When tetragonal YFe2B2 [#139] is calculated with DFT-PBEsol, the max. atomic moment is 0.65 μ_B, the saturation magnetisation μ_0M_s is 0.00 T, the absolute spin polarisation at the Fermi level is 0.00 % and the energy of the lowest non-ferromagnetic order relative to the ferromagnetic state is -6 meV per magnetic atom.